DFT results

Crystal	Symmetry	Case	Functional	Remark	Electron effective mass [electron masses]
hexagonal Ga₃PAs₂	P6₃mc	(10-10) biaxial strain, ε_∥ = +1.6%, ε_⊥ = 0	LAK	doubtful	0.14
orthorhombic Mo₃WS₈	Imm2	-	optB88-vdW	doubtful	0.68
rhombohedral Li₉P₂N	R-3m	-3% (10-10) biaxial strain	GGA-PBEsol	-	0.36
CdZnW2O8	P2	-2% biaxial strain in the (001) plane	vdW-DF-cx	-	2.18
Mg5Se4Te	I-4m2	-	GGA-PBE	-	0.19
SnGeSe4	I-4	+0.75% biaxial strain in the (001) plane	MS2	-	0.30
trigonal HfSeS	P-3m1	+1.5% (0001) biaxial strain	r2SCAN+rVV10	-	0.58
brucite-type MnH₂O₂	-	-	r2SCAN+rVV10	not the ground state	0.40